Computed values

Si-Ge bond oxidation of the SiGe model cluster Si(GeH3)3-GeH3 by aqueous peroxyacetic acid/HF, 3 extra waters included explicitly, relative to the preassociated etchant at 1 M, single-step oxidation path by ωB97M-V/SMD//B3LYP-D4 (remark: this method missed its lab check; ωB97M-V's barriers for Ge and SiGe are far above those from measured etch rates) → in vacuo electronic energy contribution to the free energy of activation at 25 °C 94.8 kJ/mol, implicit-solvent correction to the activation free energy at 25 °C -19.9 kJ/mol, zero-point component ΔE_ZPE of the Gibbs activation energy at 25 °C -5.3 kJ/mol, thermal enthalpy contribution to ΔG‡ at 25 °C 2.1 kJ/mol, contribution of the entropy of activation to ΔG‡ at 25 °C (−TΔS‡) 53.9 kJ/mol
reaction of H3PO4(aq) with the low-k SiOCH model cluster Si(CH3)F2-OSiH3 that cleaves the Si–O bond, explicit solvation by 3 further H2O, 1 mol dm⁻³ etchant, by an associative mechanism by ωB97M-V/SMD//B3LYP-D4 (remark: this method missed its lab check) → in vacuo electronic energy contribution to the free energy of activation at 25 °C -74.4 kJ/mol, implicit-solvent correction to the activation free energy at 25 °C 76.2 kJ/mol, zero-point component ΔE_ZPE of the Gibbs activation energy at 25 °C 3.6 kJ/mol, thermal enthalpy contribution to ΔG‡ at 25 °C -5.9 kJ/mol, contribution of the entropy of activation to ΔG‡ at 25 °C (−TΔS‡) 68.8 kJ/mol
Si-N bond-breaking reaction in wet etching of silicon nitride (modeled as a Si(NHSiH3)F2-NHSiH3 cluster) by aqueous HF2⁻ with NH4⁺, explicit solvation by 3 extra waters, 1 molar etchant in preassociated form, associative channel by ωB97M-V/SMD//B3LYP-D4 (remark: this method missed its lab check; ωB97M-V's Si-N barriers are far below those from measured etch rates) → in vacuo electronic energy contribution to the free energy of activation at 25 °C -19.0 kJ/mol, implicit-solvent correction to the activation free energy at 25 °C 0.1 kJ/mol, zero-point component ΔE_ZPE of the Gibbs activation energy at 25 °C 3.6 kJ/mol, thermal enthalpy contribution to ΔG‡ at 25 °C 1.9 kJ/mol, contribution of the entropy of activation to ΔG‡ at 25 °C (−TΔS‡) 48.1 kJ/mol
aqueous cleavage of the Si-O bond of Si(OH)2-O in the ring Si(OH)2O(SiH2O)2 (a cluster model of strained SiO2) by F⁻ with NH4⁺, explicit solvation by 3 extra waters, 1 molar etchant in preassociated form, associative channel by ωB97M-V/SMD//B3LYP-D4 (remark: this method missed its lab check) → in vacuo electronic energy contribution to the free energy of activation at 25 °C -71.5 kJ/mol, implicit-solvent correction to the activation free energy at 25 °C 49.7 kJ/mol, zero-point component ΔE_ZPE of the Gibbs activation energy at 25 °C 11.8 kJ/mol, thermal enthalpy contribution to ΔG‡ at 25 °C -1.9 kJ/mol, contribution of the entropy of activation to ΔG‡ at 25 °C (−TΔS‡) 58.4 kJ/mol
the aqueous cleavage of the Si-Si bond of SiF-Si at a corner of a ten-atom cage cut from silicon and capped with H, as on a (111) face (a cluster model of silicon) by NH2O⁻, 3 further explicit waters, etchant at 1 mol/L, associative path by ωB97M-V/SMD//B3LYP-D4 (remark: this method missed its lab check) → in vacuo electronic energy contribution to the free energy of activation at 25 °C 76.4 kJ/mol, implicit-solvent correction to the activation free energy at 25 °C -23.2 kJ/mol, zero-point component ΔE_ZPE of the Gibbs activation energy at 25 °C -6.1 kJ/mol, thermal enthalpy contribution to ΔG‡ at 25 °C 0.7 kJ/mol, contribution of the entropy of activation to ΔG‡ at 25 °C (−TΔS‡) -2.6 kJ/mol
aqueous-phase oxidation by H2O2 of the Si-H bond in silicon modeled as a Si(SiH3)3-H cluster, stepwise oxidative pathway, 1 M etchant, 2 added explicit waters by ωB97M-V/SMD//B3LYP-D4 (remark: this method missed its lab check) → in vacuo electronic energy contribution to the free energy of activation at 25 °C 137.8 kJ/mol, implicit-solvent correction to the activation free energy at 25 °C -32.1 kJ/mol, zero-point component ΔE_ZPE of the Gibbs activation energy at 25 °C -7.6 kJ/mol, thermal enthalpy contribution to ΔG‡ at 25 °C 4.2 kJ/mol, contribution of the entropy of activation to ΔG‡ at 25 °C (−TΔS‡) 39.9 kJ/mol
H3O⁺-assisted hydrolysis of Sn(OH)F2–OSn(OH)3 (a cluster mimicking SnO2) at the Sn–O bond in water, explicit solvation by 3 extra waters, 1 molar etchant, hydrolytic mechanism by ωB97M-V/SMD//B3LYP-D4 (remark: this method missed its lab check; the metal has fewer neighbors than in many solids, so may react far more easily than its film; the metal may hold too few waters; ωB97M-V's barriers on metals are below measured ones; forms with a further bridge, which can be much lower, were left out) → in vacuo electronic energy contribution to the free energy of activation at 25 °C 132.2 kJ/mol, implicit-solvent correction to the activation free energy at 25 °C -73.5 kJ/mol, zero-point component ΔE_ZPE of the Gibbs activation energy at 25 °C 1.4 kJ/mol, thermal enthalpy contribution to ΔG‡ at 25 °C -2.4 kJ/mol, contribution of the entropy of activation to ΔG‡ at 25 °C (−TΔS‡) 4.7 kJ/mol
aqueous-phase scission of the silicon–oxygen bond in SiH2(GeH3)-OH (a molecular model for SiGe) by H3PO4, extra explicit H2O: 3, etchant: 1 mol/L, pathway: direct, no adduct by ωB97M-V/SMD//B3LYP-D4 (remark: this method missed its lab check) → in vacuo electronic energy contribution to the free energy of activation at 25 °C 23.5 kJ/mol, implicit-solvent correction to the activation free energy at 25 °C -9.9 kJ/mol, zero-point component ΔE_ZPE of the Gibbs activation energy at 25 °C 0.9 kJ/mol, thermal enthalpy contribution to ΔG‡ at 25 °C -2.2 kJ/mol, contribution of the entropy of activation to ΔG‡ at 25 °C (−TΔS‡) 55.1 kJ/mol
Si–H bond-breaking reaction of silicon with HF in aqueous media (cluster model: Si(SiH3)3–H), explicit solvation by 2 further H2O, 1 mol dm⁻³ etchant, by an associative mechanism by ωB97M-V/SMD//B3LYP-D4 (remark: this method missed its lab check) → in vacuo electronic energy contribution to the free energy of activation at 25 °C 113.4 kJ/mol, implicit-solvent correction to the activation free energy at 25 °C -18.6 kJ/mol, zero-point component ΔE_ZPE of the Gibbs activation energy at 25 °C -8.5 kJ/mol, thermal enthalpy contribution to ΔG‡ at 25 °C 1.3 kJ/mol, contribution of the entropy of activation to ΔG‡ at 25 °C (−TΔS‡) 46.5 kJ/mol
cleavage of the Si–N bond of the silicon nitride cluster model Si(NH2)3-NH2 by HF in aqueous solution, with 1 more explicit water and 1 M etchant, adduct-forming associative path by ωB97M-V/SMD//B3LYP-D4 (remark: this method missed its lab check; ωB97M-V's Si-N barriers are far below those from measured etch rates) → in vacuo electronic energy contribution to the free energy of activation at 25 °C -2.4 kJ/mol, implicit-solvent correction to the activation free energy at 25 °C 31.0 kJ/mol, zero-point component ΔE_ZPE of the Gibbs activation energy at 25 °C -9.2 kJ/mol, thermal enthalpy contribution to ΔG‡ at 25 °C 2.2 kJ/mol, contribution of the entropy of activation to ΔG‡ at 25 °C (−TΔS‡) -6.1 kJ/mol
the aqueous cleavage of the Si-N bond of Si(OH)3-NHSiH3 (a cluster model of silicon nitride) by H3PO4, 1 further explicit water, etchant at 1 mol/L, associative path by ωB97M-V/SMD//B3LYP-D4 (remark: this method missed its lab check; ωB97M-V's Si-N barriers are far below those from measured etch rates) → in vacuo electronic energy contribution to the free energy of activation at 25 °C 3.0 kJ/mol, implicit-solvent correction to the activation free energy at 25 °C -40.4 kJ/mol, zero-point component ΔE_ZPE of the Gibbs activation energy at 25 °C 15.7 kJ/mol, thermal enthalpy contribution to ΔG‡ at 25 °C -4.0 kJ/mol, contribution of the entropy of activation to ΔG‡ at 25 °C (−TΔS‡) 60.0 kJ/mol
the aqueous cleavage of the Si-Si bond of SiH2(OH)-Si(SiH3)2GeH3 (a cluster model of SiGe) by HF2⁻, 3 further explicit waters, etchant at 1 mol/L, associative path by ωB97M-V/SMD//B3LYP-D4 (remark: this method missed its lab check; rough, as its top isn't a saddle) → in vacuo electronic energy contribution to the free energy of activation at 25 °C -57.0 kJ/mol, implicit-solvent correction to the activation free energy at 25 °C 44.7 kJ/mol, zero-point component ΔE_ZPE of the Gibbs activation energy at 25 °C 9.3 kJ/mol, thermal enthalpy contribution to ΔG‡ at 25 °C -1.2 kJ/mol, contribution of the entropy of activation to ΔG‡ at 25 °C (−TΔS‡) 58.6 kJ/mol